| formula | space group | method | result |
|---|---|---|---|
| La3Pt2Au4 | C2/m | r²SCAN | La 5d partial density of states at the Fermi level per eV per La atom 0.84; La 4f partial density of states at the Fermi level per eV per La atom 0.092; Pt 5d partial density of states at the Fermi level per eV per Pt atom 0.15; Au 5d partial density of states at the Fermi level per eV per Au atom 0.053 |
| TiMnCo2Pt2Al2 | P-4m2 | r²SCAN | spectral reflectance R(λ) at 450 nm 54 %; spectral reflectance R(λ) at 550 nm 53 %; spectral reflectance R(λ) at 633 nm 50 %; spectral reflectance R(λ) at 650 nm 49 % |
| YCu9Ga2 | I41/amd | r²SCAN | avg. Bader vol. (Y) 15.4 Å^3; avg. Bader vol. (Cu) 13.4 Å^3; avg. Bader vol. (Ga) 13.5 Å^3 |
| CaZnAl | Pnma | r²SCAN | size of the Zn NMR quadrupolar coupling CQ 7.80 MHz; highest ν_NQR(Zn) 2.23 MHz; Vzz(Al) 1.69 ×10²¹ V/m²; EFG asymmetry parameter η at the Al site 0.52; size of the Al NMR quadrupolar coupling CQ 5.99 MHz; highest ν_NQR(Al) 1.72 MHz |
| KUI2Br8 | P-1 | r2SCAN+rVV10 | avg. Bader vol. (K) 22.2 Å^3; avg. Bader vol. (U) 18.6 Å^3; avg. Bader vol. (I) 46.1 Å^3; avg. Bader vol. (Br) 39.0 Å^3 |
| LiFeSi2O6 | C2/c | r2SCAN+U | highest spin moment in any atom-centred sphere 3.99 μ_B |
| UTaO5 | P2221 | r2SCAN+U | hole effective mass along [100] 11 m_e; hole eff. mass (c direction) 15 m_e |
| Pb6CdTeO10 | C2221 | r²SCAN | volume 17.0 Å^3/atom |
| YPd2Al5 | Immm | r²SCAN | Re(ε) at 633 nm 2.2; imaginary permittivity ε″ at 633 nm 25 |
| Cs2BaV3F12 | C2/m | r2SCAN+U | ⟨q_Bader⟩(Cs) 0.94 e; ⟨q_Bader⟩(Ba) 1.74 e; ⟨q_Bader⟩(V) 1.97 e; ⟨q_Bader⟩(F) -0.79 e |
| KCeS2 | R-3m | r2SCAN+rVV10 shifted to the HSE06 gap | direct optical absorption onset E_onset at 1 μm⁻¹ 2.97 eV; computed absorption onset relative to the band gap 0.02 eV; direct optical absorption onset E_onset at 10 μm⁻¹ 5.42 eV; α_dir(589 nm) 0.00 per μm; theoretical maximum power conversion efficiency of a 0.5 μm thick solar cell from direct absorption 4.4 % |
| BaPd5As3 | Cmcm | r²SCAN | CIELAB lightness L* 78; CIE a* 2; colour coordinate b* 6; CIELAB chroma C* 6 |
| akdalaite (Al5O7(OH)) | - | r²SCAN | ⟨q_Bader⟩(Al) 2.59 e; ⟨q_Bader⟩(O) -1.70 e; ⟨q_Bader⟩(H) 0.66 e |
| CaMg2Au4Ga | R-3m | r²SCAN | D(EF) 0.33 per eV per atom |
| Tl3Cu2CrF9 | C2/m | r2SCAN+U | volume 14.6 Å^3/atom |
| Ca2CdTeO6 | P21/c | r²SCAN | linear pressure coefficient of Eg 46.3 meV/GPa; computed slope of Eg versus the natural logarithm of volume -6.15 eV; computed rate of change of the minimum vertical gap with the natural logarithm of volume -6.10 eV; K 133 GPa |
| Tl2NpCl4F2 | C2/m | r2SCAN+rVV10 | E_hull 30 meV per atom; energy of cohesion 4.11 eV per atom; density 6.08 g/cc; ΔEf with SOC -2.213 eV per atom |
| Y4AgZn3 | P4/mmm | r²SCAN | width of the photon-energy range with hyperbolic dispersion 0.00 eV; average interband ε₂ between 800 and 2500 nm 25 |
| Mo5GeB2 | I4/mcm | r²SCAN | absorption cross section per particle volume (C_abs/V) for a small sphere immersed in water, 400 to 700 nm 16 μm²/μm³; absorption cross section per particle volume (C_abs/V) for a small sphere immersed in water, 700 to 1350 nm 3.7 μm²/μm³ |
| IrSbSe | P21/c | r²SCAN | iridium 5d occupation number per atom 8.0; iridium 5d band centre (filled states only, valence band top at zero) -3.06 eV; antimony 5s occupation number per atom 1.6; antimony 5s band centre (filled states only, valence band top at zero) -9.85 eV; antimony 5p occupation number per atom 3.1; antimony 5p band centre (filled states only, valence band top at zero) -3.89 eV |
| Na3Rh2VSe6 | C2/m | HSE06 | computed minimum direct energy gap 1.63 eV |
| Ca6Au3N | P21/c | r²SCAN | first-neighbor distance r(Ca–N) 2.41 Å; first-neighbor distance r(Ca–Au) 2.91 Å |
| Sc2MnGa3 | Fmmm | r²SCAN | heat of formation -0.56 eV per atom |
| C26H34N2O4S4 | P-1 | r2SCAN+rVV10 | first-neighbor distance r(C–H) 1.08 Å; first-neighbor distance r(C–O) 1.22 Å; N–N nearest-neighbor distance 1.28 Å; first-neighbor distance r(C–N) 1.38 Å; C–C nearest-neighbor distance 1.39 Å; first-neighbor distance r(C–S) 1.73 Å |